Computed values

AlNaGe<sub>3</sub>O<sub>8</sub> in R-3m | DFT-HSE06 | calculated E<sub>g</sub>^dir 4.75 eV | ρ<sub>calc</sub> 4.83 g/cm^3 | E<sub>compound</sub> − E<sub>competing</sub> phases 178 meV atom⁻¹
Ga<sub>5</sub>InN<sub>4</sub> in Cm | DFT-r2SCAN | ρ<sub>calc</sub> 6.35 g/cm^3 | E<sub>compound</sub> − E<sub>competing</sub> phases 22 meV atom⁻¹ | cohesive energy per atom 4.08 eV per atom | DOS at E<sub>F</sub> 0.07 per eV per atom
TeO2 in I-42d | optB86b-vdW | calculated band gap E<sub>g</sub> 2.0 eV; vs lab value: TeO2 (amorphous): optical gap 3.79 eV (UV optical absorption)
AlZn<sub>3</sub>Sb<sub>3</sub> in P3 | r2SCAN+rVV10 | ρ<sub>calc</sub> 5.89 g/cm^3 | E<sub>compound</sub> − E<sub>competing</sub> phases 46 meV atom⁻¹ | cohesive energy per atom 2.51 eV per atom | DOS at E<sub>F</sub> 0.12 per eV per atom
RhVO4 in Pnc2 | DFT-HSE06 | calculated E<sub>g</sub>^dir 1.74 eV
OsRe<sub>4</sub>C in P-3m1 | DFT-r2SCAN | magnetization M 0.0 μ_B/atom
Rh<sub>4</sub>Cr in R-3m | DFT-r2SCAN | magnetization M 0.0 μ_B/atom
Pd<sub>5</sub>CoSi<sub>2</sub> in Pmc2<sub>1</sub>, (111) facet | DFT-r2SCAN | E<sub>surf</sub> 1.6 J/m²
MoFe<sub>3</sub>O<sub>6</sub> in Cm | r2SCAN+U | bulk modulus K 159 GPa
Co<sub>13</sub>Lu<sub>3</sub>B<sub>2</sub> in Cmmm | DFT-r2SCAN | ρ<sub>calc</sub> 9.68 g/cm^3 | E<sub>compound</sub> − E<sub>competing</sub> phases 45 meV atom⁻¹ | cohesive energy per atom 5.01 eV per atom | DOS at E<sub>F</sub> 0.88 per eV per atom
Mn<sub>2</sub>CrTi<sub>2</sub>C<sub>2</sub> in I4/mmm | DFT-PBEsol | highest magnetic moment on any atom 1.52 μ_B | magnetisation μ<sub>0M</sub> 0.35 T | absolute spin polarisation at the Fermi level 13 %
VWSi2 in P21/m | DFT-r2SCAN | V/N 14 A^3/atom